crystal, space group, case, theory, result
Ni3InSn2, P6/mmm, -, r²SCAN, G-modulus 59 GPa; Young's modulus E 153 GPa
In8Au5Cs2, R-3m, -, r²SCAN, ΔEf -0.30 eV per atom
Tl2In10SnGe2Te19, C2, -, r2SCAN+rVV10, cell volume per atom 35.4 A^3/atom
Cu2BaO4, Fmmm, -, r2SCAN+U, Debye average elastic wave velocity (vm) 2.25 km/s; maximum speed of sound in any direction 7.25 km/s; minimum sound velocity over all directions 1.21 km/s; acoustic impedance Z (polycrystal) 21.9 MRayl; Cahill's glass limit of the phonon thermal conductivity at room temperature 0.73 W/mK
TaAlPb2O6, Fm-3m, -, r²SCAN, density 9.88 g cm⁻³; energy above the convex hull of competing phases 45 meV/atom; E_coh 5.85 eV per atom
ZrSc3N3, Cm, (3 1 -1) facet, GGA-PBEsol, surface energy per unit area 1.43 J/m2
Pt2Fe2O7, P-1, -, r2SCAN+U, K0 213 GPa
Ga5InN6, Pmc21, -, r²SCAN, K0 185 GPa